Calculated properties

| Formula | System | Method | Result |
|---|---|---|---|
| product complex (PC) for the ligand exchange VCl4(g) + BH3(g) → VHCl3(g) + BH2Cl(g) | multiplicity = 2 | ωB97X-D3(BJ) | V-Cl distance (bond that the reaction breaks) 2.63 Å; V-Cl Mayer bond order (bond that the reaction breaks) 0.32; B-H distance (bond that the reaction breaks) 1.28 Å; B-H Mayer bond order (bond that the reaction breaks) 0.63; V-H distance (bond that the reaction forms) 1.83 Å; V-H Mayer bond order (bond that the reaction forms) 0.33 |
| gas-phase ligand exchange VOCl$_{3}$ + (CH$_{3}$)$_{3}$CNH$_{2}$ → VO((CH$_{3}$)$_{3}$CNH)Cl$_{2}$ + HCl | - | ωB97X-D3(BJ) | V-Cl distance (reacting bond in the first reactant) 2.12 Å; V-Cl Mayer bond order (reacting bond in the first reactant) 1.12; Hirshfeld charge on the V in the first reactant 0.45 e; H-N distance (reacting bond in the second reactant) 1.02 Å; H-N Mayer bond order (reacting bond in the second reactant) 0.99 |
| gas-phase metathesis VOCl$_{3}$ + SiH$_{3}$N(CH$_{3}$)$_{2}$ → VO(N(CH$_{3}$)$_{2}$)Cl$_{2}$ + SiH$_{3}$Cl | - | ωB97X-D3(BJ) | V-Cl distance (reacting bond in the first reactant) 2.12 Å; V-Cl Mayer bond order (reacting bond in the first reactant) 1.12; Hirshfeld charge on the V in the first reactant 0.45 e; Si-N distance (reacting bond in the second reactant) 1.72 Å; Si-N Mayer bond order (reacting bond in the second reactant) 1.11; Hirshfeld charge on the Si in the second reactant 0.34 e |